Simulation summary

We ran GGA-PBEsol on tetragonal EuNiSn3 [I4mm] (ε_biax = +1.6% in the (001) plane, all other strains zero) and found that its average distance from each atom to its closest neighbor is 2.678 Å, its smallest first-neighbour distance of tin is 2.454 Å and its longest Sn–neighbour distance in the first coordination sphere is 2.535 Å. When orthorhombic Fe5Cd [Cmmm] (in the unit cell of Fe5Zn) is calculated with GGA-PBEsol, the average distance from each atom to its closest neighbor is 2.380 Å and the average distance from the Cd site to its 14 nearest neighbors is 2.636 Å. When PdGeS2Se [C2/m] (+1.5% biaxial strain in the (010) plane, other dimensions held) is calculated with r²SCAN+rVV10, the average distance from each atom to its closest neighbor is 2.287 Å, the smallest first-neighbour distance of selenium is 2.384 Å and the longest Se–neighbour distance in the first coordination sphere is 2.442 Å. When cotunnite (lead chloride) (+0.75% [010]/[100] shear strain) is calculated with r²SCAN, the average distance from each atom to its closest neighbor is 2.851 Å, the smallest first-neighbour distance of lead is 2.829 Å and the longest Pb–neighbour distance in the first coordination sphere is 3.136 Å. We ran r²SCAN on rhombohedral Zn4Be3S6Se [R3m] (in the unit cell of Cd4Be3S6Se) and found that its average distance from each atom to its closest neighbor is 2.338 Å and its average distance from the Zn site to its 4 nearest neighbors is 2.430 Å. When B2 TiRu (+6.75% [110]/[001] shear strain) is calculated with r²SCAN, the average distance from each atom to its closest neighbor is 2.574 Å, the smallest first-neighbour distance of ruthenium is 2.574 Å and the longest Ru–neighbour distance in the first coordination sphere is 2.743 Å. When tetragonal MnAl2 [P4/mmm] (in the unit cell of MnGa2) is calculated with r²SCAN, the average distance from each atom to its closest neighbor is 2.526 Å and the average distance from the Al site to its 6 nearest neighbors is 2.558 Å. When tetragonal cobalt distannide [I4/mcm] (+3% [100] uniaxial strain, lateral dimensions fixed) is calculated with r²SCAN, the average distance from each atom to its closest neighbor is 2.721 Å, the smallest first-neighbour distance of tin is 2.723 Å and the longest Sn–neighbour distance in the first coordination sphere is 3.472 Å. We ran GGA-PBEsol on tetragonal MnAu4Mg3 [I4/mmm] (ε_biax = +2.25% in the (001) plane, all other strains zero) and found that its average distance from each atom to its closest neighbor is 2.814 Å, its smallest first-neighbour distance of gold is 2.805 Å and its longest Au–neighbour distance in the first coordination sphere is 3.331 Å. We ran r²SCAN on Li7Al3 [C2/m] (on the lattice of Ag7Al3) and found that its average distance from each atom to its closest neighbor is 2.768 Å and its average distance from the Li site to its 12 nearest neighbors is 2.864 Å. When Cr3Zn3O8 [R-3m] (spins up-up-down) is calculated with GGA-PBEsol, the average distance from each atom to its closest neighbor is 1.963 Å. When cubic ReNiSn [F-43m] (in the unit cell of MnNiSn) is calculated with GGA-PBEsol, the average distance from each atom to its closest neighbor is 2.506 Å and the average distance from the Re site to its 4 nearest neighbors is 2.506 Å. We ran GGA-PBEsol on tetragonal CaPr2Sc2O7 [I4/mmm] (in the unit cell of SrPr2Sc2O7) and found that its average distance from each atom to its closest neighbor is 2.140 Å and its average distance from the Ca site to its 12 nearest neighbors is 2.949 Å. We ran GGA-PBEsol on hexagonal TiSiC2 [P63mc] (+2.4% [0001]/[11-20] shear strain) and found that its average distance from each atom to its closest neighbor is 1.912 Å, its smallest first-neighbour distance of titanium is 1.963 Å and its longest Ti–neighbour distance in the first coordination sphere is 2.103 Å. When tetragonal PrRhSi [P4/nmm] (in the unit cell of PrCoSi) is calculated with GGA-PBEsol, the average distance from each atom to its closest neighbor is 2.577 Å and the average distance from the Rh site to its 4 nearest neighbors is 2.385 Å. When orthorhombic CaPtAs2 [Cmcm] (in the unit cell of BaPtAs2) is calculated with GGA-PBEsol, the average distance from each atom to its closest neighbor is 2.717 Å and the average distance from the Ca site to its 15 nearest neighbors is 3.439 Å.